* Bi5SbS3Te6 (Cm, monoclinic): PET-OMAD-S+D3(BJ) (machine-learned potential) mean atomic volume 29.0 Å3/atom